Crystal; Symmetry; Functional; Remark; Formation energy [eV atom⁻¹]
Li₂TaNbO₆; #15; vdW-DF; doubtful: it includes the strain energy of another functional's geometry; -2.8
Mg₂Co; #180; PBEsol; -; 0.1
Cs₂PdF₆; #225; PBEsol; -; -2.1
ZrSSe; P3m1; LDA; -; -1.5